Computed values

Task: estimate the DD-PBE0 result for a neutral Br vacancy (site 2 of 2) in Tl2PdClBr3 (Amm2) (28-atom cell) (remark: doubtful).
Answer: computed max. energy gap near E_F 2.364 eV

Task: estimate the HSE06 hybrid DFT result for Nb2Rh9Zn (P4/mmm, #123).
Answer: N(E) within ~0.4 eV of E_F 0.517 states/eV per atom, shear modulus (VRH average) 138.9 GPa, aggregate Young's modulus Y (VRH) 353.8 GPa, stiffness matrix element C11 403.4 GPa, stiffness matrix element C12 186.1 GPa and stiffness matrix element C13 195.9 GPa